First-principles data

- Al3Ti (space group I4/mmm), free-standing 3.21 nm thick (001) film, D022 structure, 15 atomic layers, both faces Al-terminated, 300 K, current along [110]: RPBE on rescaled r2SCAN geometries (remark: not checked against measurements) ballistic conductance divided by width (Gb/W) 15.7 G₀/nm, ballistic conductance normalised to cross-sectional area 0.375 ×10¹⁵ S/m², ratio of ballistic conductance per cross-sectional area to that of the bulk 0.784, fraction of bulk conductivity at the same constant scattering time 0.608
- a-Ga-Zn-O (cation ratio Ga:Zn = 1:1), O atom (neighbours Ga at 1.87 Å (which has 5 O), Zn at 1.93 Å (4 O), Zn at 2.00 Å (3 O); 3.2 Å from the defect) at an O vacancy (charge 0; the missing O was bonded to 1 Ga and 3 Zn; nearest metals Zn at 1.6 Å, Zn at 1.6 Å, Zn at 1.9 Å, Ga at 2.2 Å and Ga at 3.2 Å): HSE06 ΔSCF on r2SCAN geometries (remark: not checked against measurements; a learned potential made the glass) O 1s core-level shift (CLS) from the mean O binding energy in the pristine film -0.58 eV
- elementary step CO* → C* + O* on a NiSi(111) slab exposing both Ni and Si and precovered with 8.6 CO/nm², 1.16 nm² cell: harmonic transition-state theory on r2SCAN+rVV10//rev-vdW-DF2 (remark: the same calculation in rev-vdW-DF2 missed its lab check on clean surfaces' barriers; the barrier may be far too high, as the path may not begin at the reactant's lowest pose; the surface itself rearranges; the layer rearranges into a higher form than its reference, and a lower one may exist) log₁₀ of the reaction probability per gas-surface collision at 300 °C, without blocking by the layer -12.4
- bare (010) facet of the β polymorph of Ga2O3, ordered monolayer of the amine C8H19N (R-NH2 → RNH2*, R = octyl): r2SCAN+rVV10 on rev-vdW-DF2 geometries (remark: this kind of calculation missed its lab check; at one density or more, includes a rearrangement of the surface) energetically most favorable coverage on a per-molecule basis (out of 1.46, 2.91 and 4.37) 1.46 molecules/nm²
- m-HfO2(-111) fluorinated to 18.3 F atoms/nm², one impact of a neutral 5 eV F atom, incident along the normal, aimed at a point 0.1 Å from the highest Hf atom, on a line that passes 0.54 Å from F 1.8 Å above the top and 0.10 Å from Hf at the top, slab at 0 K: RPBE on r2SCAN geometries (remark: not checked against measurements; one trajectory, not a mean) residual energy change of the relaxed slab with the F and everything it emitted, at rest, versus the pristine slab and the isolated projectile -0.62 eV
- the transition state of the gas-phase oxidative addition PtCl2(CO)2 + HF → PtHCl2F(CO)2, singlet path: ωB97X-D3(BJ) absolute frequency of the imaginary mode 1303 cm⁻¹, Σq_Hirshfeld (atoms of reactant 1) 0.16 e
- a-In–Ga–Zn–O with cation ratio In:Ga:Zn = 1:4:1, O atom (bonded to 3 Ga at 1.86 to 1.94 Å), defect-free, quenched sample 8: DFT (r2SCAN) (remark: such values missed their lab check; a learned potential made the glass) NQCC C_Q for ¹⁷O 5.33 MHz, quadrupolar asymmetry parameter ηQ 0.48
- a-In2O3, In atom (with a share of the trapped electrons; neighbours O at 2.10, 2.16, 2.16 and 2.58 Å; nearest metal In at 2.75 Å; 3.05 Å from the defect) at interstitial H (charge -1; as a hydroxyl; nearest metals In at 2.6 Å, In at 2.7 Å, In at 2.7 Å, In at 2.9 Å and In at 2.9 Å): r2SCAN ΔSCF (remark: not checked against measurements; a learned potential made the glass; metals trap two of the electrons, and in HSE06 such forms are almost never as stable as charge +1; includes a lasting rearrangement of the glass; without the cell's charged background, about 0.2 eV higher per unit of positive charge) In 3d core-level shift (CLS) from the mean In binding energy in the pristine film -0.34 eV